Calculated properties

r2SCAN gives Mo$_{2}$Si$_{8}$VW(010) surface (No. 35) (11.7 Å film) an avg. NN distance r$_{NN}$ of 2.523 angstrom, a z$_{max}$ − z$_{min}$ of the slab's atomic positions of 10.24 angstrom and a minimum distance between any two atoms of 2.451 angstrom.
r2SCAN predicts that PbSSeSn (No. 12) (remark: doubtful: the cell's symmetry or starting geometry may have kept it from a lower structure) has a lattice parameter along the a axis of 7.347 angstrom, a density of 6.724 g/cm3 and an avg. NN distance r$_{NN}$ of 2.974 angstrom.
HSE06 gives MoO$_{6}$Rh$_{2}$ (No. 136) (remark: doubtful) a theoretical min. direct gap of 0.742 eV.
N12 predicts that a Cu$_{Co}$ center in Co$_{4}$NbRu (No. 216) (1 in 16) has a N(E) within ~0.4 eV of E$_{F}$ of 1.440 states/eV per atom, a spin polarisation in the vicinity of the Fermi level of -40.29 %, a total spin magnetic moment of the cell of 20.91 Bohr magnetons and a maximum spin magnetic moment on a single atom of 1.312 Bohr magnetons.
r2SCAN predicts that the (001) surface of CuPSe (Pnma) (10.7 Å film) has a work function φ of 5.21 eV.
PET-OMat-S (machine-learned potential) gives As$_{3}$B$_{2}$Ga (No. 8) a bulk modulus B$_{0}$ of 99 GPa.
r2SCAN gives Li3TiCo8Si4 (Pm-3m) (remark: doubtful: it includes the strain energy of another functional's geometry) an excess enthalpy over a mechanical mixture of Fm$\bar{3}$m TiCo$_{2}$Si and Fm$\bar{3}$m LiCo$_{2}$Si of -8.107 meV atom⁻¹.
r2SCAN gives a H$_{O}$ center (site 2 of 2) in Cu$_{2}$O$_{4}$ScY (No. 164) (1 in 16) a lattice parameter along the a axis of 3.414 angstrom, a c lattice constant of 11.12 angstrom, an average distance from the dopant atom to the nearest neighboring atom of 1.504 angstrom and a relative variation of the volume per atom of -0.059 %.
PBEsol predicts that the (010) surface of In4HgSe3 (Pmn21) (8.0 Å film) has an EA of 3.66 eV.
PET-OMAD-S (machine-learned potential) predicts that InLi$_{2}$ScTe$_{4}$ (No. 43) has a G$_{VRH}$ of 18.98 GPa, a VRH Young's modulus of 49.17 GPa, a highest phonon frequency at q = 0 for the cell used in the calculation of 298.8 cm-1, an excess enthalpy over a mechanical mixture of Pnnm LiScTe$_{2}$ and Pnnm LiInTe$_{2}$ of 13.79 meV atom⁻¹, a Poisson's ratio ν$_{H}$ in the Hill approximation of 0.295 and a polycrystalline longitudinal elastic wave velocity v$_{l}$ of 3.432 km/s.
r2SCAN predicts that Al$_{12}$Si (No. 204) has a theoretical bandgap of 0.00 eV.
r2SCAN gives a P$_{B}$ center in BNbPt (No. 63) (1 in 10) a N(E) within ~0.4 eV of E$_{F}$ of 0.389 states/eV per atom.
SevenNet-0 (machine-learned potential) predicts that Ag$_{5}$Al$_{6}$Au$_{3}$ (No. 38) (remark: doubtful: the cell and its end members may not have kept one structure) has an excess enthalpy over a mechanical mixture of I4/mmm Au$_{4}$Al$_{3}$ and I4/mmm Ag$_{4}$Al$_{3}$ of -14.68 meV atom⁻¹.
r²SCAN+rVV10 predicts that a neutral Va$_{Ta}$ center (site 1 of 3) in CrTa$_{5}$ (No. 65) (24-atom cell, Ta-rich) has an energy of formation of 4.21 eV.
HSE06 gives La3Pd3Ge (Imm2) a theoretical bandgap of 0.00 eV.
HSE06 predicts that AsGa$_{3}$InSb$_{3}$(010) surface (No. 8) (5.5 Å film) has a N(E) within ~0.2 eV of E$_{F}$ of 0.272 states/eV per atom.